Q: What does r2SCAN0 give for orthorhombic Sn8Ge7VF48 (Fmmm, #69)?
A: The mean atomic volume is 17.9 Å^3/atom.

Task: estimate the r2SCAN with the RPA's correction result for a neutral missing Ru atom (v_Ru) in hexagonal MoRu3 (P63/mmc, #194).
Answer: RPA-corrected E_vac (most electronegative element) 2.97 eV

Task: estimate the r2SCAN result for rhombohedral PrThCo4 (R3m, #160) (remark: 4f moments left out).
Answer: magnetic moment 0.00 μB per atom

Task: estimate the r2SCAN result for orthorhombic Na3Au2Pb (Fmm2, #42).
Answer: ρ 7.65 g cm⁻³, signed distance to the hull of all other phases (positive above) 14 meV/atom and N(EF) 0.23 per eV per atom

Task: estimate the r2SCAN result for the (110) surface of Al(SO4)(OH) (C2/c).
Answer: surface energy per unit area 0.52 J/m^2

Q: What does HSE06 give for rhombohedral ZnAlAsS (R3m, #160)?
A: The calculated minimum vertical gap between the valence and conduction bands is 2.22 eV, the ρ is 3.85 g cm⁻³ and the signed distance to the hull of all other phases (positive above) is 2 meV/atom.

Task: estimate the r2SCAN result for the (331) surface of cubic V3Cr3C (Fd-3m, #227) (treated as non-magnetic).
Answer: surface energy per unit area 3.32 J/m^2

Q: What does r2SCAN give for the (001) surface of orthorhombic ZrTiIr (Pnma, #62)?
A: The surface energy per unit area is 2.06 J/m^2.

Task: estimate the the study of a defect (r2SCAN, against HSE06's band edges) result for a Cu-on-Al substitution (Cu_Al) in triclinic Al17O21N3 (P1, #1).
Answer: energy of formation of the defect with the Fermi energy at the gap centre, in the growth limit that favours it 3.87 eV

Task: estimate the r2SCAN result for Y30Zr6PN35 (Cm) (no spin).
Answer: ρ 6.03 g cm⁻³, cohesive energy of the solid 6.51 eV per atom and N(EF) 0.134 per eV per atom

Q: What does r2SCAN give for triclinic LaB2O4Cl (P-1, #2)?
A: The ρ is 3.98 g cm⁻³, the signed distance to the hull of all other phases (positive above) is -4 meV/atom and the cohesive energy of the solid is 6.58 eV per atom.

Q: What does r2SCAN+rVV10 give for orthorhombic InSiAs (Imm2, #44)?
A: The magnetic moment is 0.00 μB per atom.